DFT results

compound	space group	theory	bulk modulus [GPa]
LiTa3O8	C2/c	r²SCAN	120